r2SCAN meta-GGA predicts that a neutral vacancy on the Pt sublattice (V_Pt) in rhombohedral PtBa2Si [No. 160] (28 atoms per supercell, pure elements as reference) has a defect formation energy of 2.4 eV.